Task: estimate the r2SCAN result for HfTi2IrSi4 in Pm, #6 (+2.4% equibiaxial strain in (001)).
Answer: longest distance from Hf to its first shell of neighbours 2.817 Å and strain normal to the (001) plane -2.711 %